DFT results

monolayer SiTe (SnS type), geometry optimization started from a polar phase by DFT (r2SCAN) (remark: not checked against measurements; another form is lower than the polar one) -> armchair lattice constant 4.390 Å, lattice constant along the zigzag direction 4.073 Å, separation of the two outermost atomic planes 2.84 Å, cation off-centering along the armchair direction 0.389 Å
an SnS-type monolayer of SiGeSeTe (Si and Te above, Ge and Se below), relaxed from a polar start by DFT (LDA) (remark: not checked against measurements; another form is lower than the polar one) -> armchair lattice constant 4.077 Å, lattice constant along the zigzag direction 3.978 Å, separation of the two outermost atomic planes 2.76 Å, cation off-centering along the armchair direction 0.227 Å, in-plane electric polarisation (P_2D) 329 pC/m, vacuum-to-vacuum electrostatic potential step (top minus bottom) -0.083 V
Janus monolayer PbSnTe2 of SnS type with Sn–Te in the top sublayer and Pb–Te in the bottom sublayer, geometry optimization started from a polar phase by DFT (LDA) (remark: not checked against measurements; it has no polar well) -> armchair lattice constant 4.478 Å, lattice constant along the zigzag direction 4.478 Å, separation of the two outermost atomic planes 3.19 Å, cation off-centering along the armchair direction -0.002 Å, vacuum-to-vacuum electrostatic potential step (top minus bottom) -0.247 V